Calculated properties

YBiO4 (space group I41/amd), Pb substituting for Y, 1 in 4 | r²SCAN | ΔE_sub: 7.83 eV